Within rev-vdW-DF2, Fe replacing Pt (Fe<sub>Pt</sub>) in TaPtSe<sub>4</sub> [P-3m1] (substitution level 1/4) is found to have an average DOS within approximately ±0.4 eV of the Fermi level of 0.492 states/eV per atom, a spin polarisation of the electronic states near the Fermi level of -19.82 %, a net μ<sub>spin</sub> per cell of 1.538 μB and a largest atomic spin magnetic moment of 1.413 μB. Within GFN1-xTB (tight binding), NbWMo<sub>2</sub>S<sub>8</sub> [Pmm2] is found to have an average DOS within approximately ±0.4 eV of the Fermi level of 0.367 states/eV per atom. Within PBEsol+SOC, In substituting for Mg in MgCu4Sn [F-43m] (1 in 4) is found to have an average DOS within approximately ±0.4 eV of the Fermi level of 0.184 states/eV per atom. Nb replacing Sn (Nb<sub>Sn</sub>) in TiSnS<sub>4</sub> [P2/m] (substitution level 1/4) was studied in r²SCAN+rVV10, where its average DOS within approximately ±0.4 eV of the Fermi level equals 0.192 states/eV per atom. Within GGA-PBEsol, Sc replacing Cr (Sc<sub>Cr</sub>) in rutile CrO<sub>2</sub> [P4<sub>2</sub>/mnm] (substitution level 1/8) is found to have an average DOS within approximately ±0.4 eV of the Fermi level of 0.366 states/eV per atom, a spin polarisation of the electronic states near the Fermi level of 95.23 %, a net μ<sub>spin</sub> per cell of 13 μB and a largest atomic spin magnetic moment of 2.077 μB. A lead substitutional on magnesium (4-fold site) in Sn<sub>2</sub>ZnAuMg<sub>2</sub> [R3m] (substitution level 1/8) was studied in GGA-PBEsol, where its average DOS within approximately ±0.4 eV of the Fermi level equals 0.291 states/eV per atom. Within GGA-PBEsol, TiSi [Cmmm] is found to have an average DOS within approximately ±0.4 eV of the Fermi level of 0.598 states/eV per atom. L10 PdPt [P4/mmm] was studied in LDA (VWN) (remark: doubtful), where its average DOS within approximately ±0.4 eV of the Fermi level equals 1.587 states/eV per atom. A neutral N-site vacancy (V<sub>N</sub>) (next to 3 Hf and 3 Zr) in HfZr<sub>2</sub>N<sub>3</sub> [P2<sub>1</sub>/m] (calculated in a cell of 24 atoms) was studied in r²SCAN, where its average DOS within approximately ±0.4 eV of the Fermi level equals 0.336 states/eV per atom. Within DFT-LDA, S substituting for P (next to 6 Nb) in TaNb3As2P2 [Pmm2] (25% S) is found to have an average DOS within approximately ±0.4 eV of the Fermi level of 0.319 states/eV per atom. Within r²SCAN, As replacing Ge (As<sub>Ge</sub>) in SrPd<sub>2</sub>Ge<sub>2</sub> [I4/mmm] (25% As substitution) is found to have an average DOS within approximately ±0.4 eV of the Fermi level of 0.500 states/eV per atom. Within GGA-PBEsol, a neutral La-site vacancy (V<sub>La</sub>) in LaIr<sub>3</sub>Ge<sub>2</sub> [P6/mmm] (calculated in a cell of 36 atoms) is found to have an average DOS within approximately ±0.4 eV of the Fermi level of 0.409 states/eV per atom. Within GGA-PBEsol, Si replacing Al (Si<sub>Al</sub>) in CoCuAl<sub>2</sub> [P4/mmm] (substitution level 1/16) (remark: doubtful: the cells may be in different spin or electronic states, so their differences needn't come from the stated change) is found to have an average DOS within approximately ±0.4 eV of the Fermi level of 0.400 states/eV per atom, a spin polarisation of the electronic states near the Fermi level of -2.96 %, a net μ<sub>spin</sub> per cell of 3.029 μB and a largest atomic spin magnetic moment of 0.428 μB. Within r²SCAN, C replacing B (C<sub>B</sub>) (site 2 of 2) in TaZnB<sub>4</sub> [Pmmm] (3.12% C substitution) is found to have an average DOS within approximately ±0.4 eV of the Fermi level of 0.165 states/eV per atom. W2SnMoS8 [Pmm2] was studied in GGA-PBE, where its average DOS within approximately ±0.4 eV of the Fermi level equals 0.217 states/eV per atom. Zr replacing Hf (Zr<sub>Hf</sub>) (next to 2 C and 4 N) in Hf<sub>4</sub>CN<sub>3</sub> [Cmmm] (6.25% Zr substitution) was studied in GGA-PBEsol, where its average DOS within approximately ±0.4 eV of the Fermi level equals 0.262 states/eV per atom. In replacing Si (In<sub>Si</sub>) in Li<sub>2</sub>Si [R-3m] (substitution level 1/8) was studied in r²SCAN+D3(BJ), where its average DOS within approximately ±0.4 eV of the Fermi level equals 0.177 states/eV per atom. F replacing O (F<sub>O</sub>) (next to 1 Si) in MoSiO<sub>4</sub> [Cmmm] (25% F substitution) was studied in GGA-PBEsol, where its average DOS within approximately ±0.4 eV of the Fermi level equals 0.384 states/eV per atom. Within GGA-PBEsol, Au substituting for Pt in PtNiSi2 [P4mm] (25% Au) is found to have an average DOS within approximately ±0.4 eV of the Fermi level of 0.331 states/eV per atom. Fe substituting for V in AlB2-type VB2 [P6/mmm] (1 in 8) was studied in r²SCAN+rVV10, where its average DOS within approximately ±0.4 eV of the Fermi level equals 0.358 states/eV per atom, its spin polarisation of the electronic states near the Fermi level equals -0.63 %, its net μ<sub>spin</sub> per cell equals 3.717 μB and its largest atomic spin magnetic moment equals 2.693 μB. Ga substituting for Si (site 2 of 2) in NbSiC2 [P3m1] (12.5% Ga) was studied in AM05, where its average DOS within approximately ±0.4 eV of the Fermi level equals 0.232 states/eV per atom. Fe<sub>3</sub>Ni<sub>4</sub> [R-3m] was studied in r²SCAN, where its average DOS within approximately ±0.4 eV of the Fermi level equals 0.815 states/eV per atom, its spin polarisation of the electronic states near the Fermi level equals -67.16 % and its largest atomic spin magnetic moment equals 2.850 μB. Zr<sub>4</sub>CN<sub>3</sub> [Pm-3m] was studied in GGA-PBE, where its average DOS within approximately ±0.4 eV of the Fermi level equals 0.280 states/eV per atom. Cu substituting for Zn in SrPdZnSi2 [I-4m2] (1 in 5) was studied in GGA-PBE, where its average DOS within approximately ±0.4 eV of the Fermi level equals 0.348 states/eV per atom.